DFT results

## triclinic Ti19O30 (space group No. 1)
DFT (r2SCAN) results
density ρ: 4.50 g cm⁻³
E_hull (compound itself excluded from the hull): 14 meV/atom
crystal binding energy relative to isolated atoms: 6.74 eV atom⁻¹
DOS(EF): 0.18 per eV per atom